Calculated properties

## indium gallium zinc oxide in R3m, #160, Be substituting for In (Be_In), ordered model, charge -1, Be relaxed off the site, no free-carrier scattering, 1e20 defects/cm³
HSE06 (partly with r2SCAN force constants) + T-matrix and Boltzmann transport results
remark: the same calculation in r2SCAN missed its lab check on dopants that give free carriers; the defect's scattering is probably a little low; the real, disordered material conducts heat much less well
mean phonon-defect scattering rate at 1.5 THz (force-constant perturbation only): 1.8 ns⁻¹

## B4 zinc(II) oxide, Mn substituting for Zn (Mn_Zn), neutral, 5 unpaired electrons, 1e20 defects/cm³
r2SCAN + T-matrix and Boltzmann transport results
remark: this method missed its lab check; leaves out scattering by the defect's spin or reorientation
mean phonon-defect scattering rate at 1.5 THz (force-constant perturbation only): 0.45 ns⁻¹
mean phonon-defect scattering rate at 2 THz (force-constant perturbation only): 1.9 ns⁻¹
mean phonon-defect scattering rate at 3 THz (force-constant perturbation only): 16 ns⁻¹
mean phonon-defect scattering rate at 4 THz (force-constant perturbation only): 12 ns⁻¹

## α-gallium(III) oxide in R-3c, #167, B substituting for Ga (B_Ga), charge +4, B relaxed off the site, no free-carrier scattering, 1e20 defects/cm³
HSE06 (partly with r2SCAN force constants) + T-matrix and Boltzmann transport results
remark: the same calculation in r2SCAN missed its lab check on dopants that give free carriers; the defect's scattering is probably a little low; rough, as an atom is too loosely held to be harmonic
mean phonon-defect scattering rate at 1.5 THz (force-constant perturbation only): 200 ns⁻¹
mean phonon-defect scattering rate at 2 THz (force-constant perturbation only): 220 ns⁻¹
mean phonon-defect scattering rate at 3 THz (force-constant perturbation only): 210 ns⁻¹
mean phonon-defect scattering rate at 4 THz (force-constant perturbation only): 170 ns⁻¹
mean phonon-defect scattering rate at 6 THz (force-constant perturbation only): 180 ns⁻¹
mean phonon-defect scattering rate at 8 THz (force-constant perturbation only): 210 ns⁻¹

## 4H-silicon carbide in P63mc, #186, Cl substituting for C (Cl_C), 4H polytype, hexagonal (h) C site, charge -1, no free-carrier scattering, 1e20 defects/cm³
r2SCAN + T-matrix and Boltzmann transport results
remark: this method missed its lab check on dopants that give free carriers; the defect's scattering is probably a little low
mean phonon-defect scattering rate at 2 THz (force-constant perturbation only): 0.13 ns⁻¹
mean phonon-defect scattering rate at 3 THz (force-constant perturbation only): 0.89 ns⁻¹
mean phonon-defect scattering rate at 4 THz (force-constant perturbation only): 3.7 ns⁻¹
mean phonon-defect scattering rate at 6 THz (force-constant perturbation only): 36 ns⁻¹
mean phonon-defect scattering rate at 8 THz (force-constant perturbation only): 160 ns⁻¹
mean phonon-defect scattering rate at 12 THz (force-constant perturbation only): 140 ns⁻¹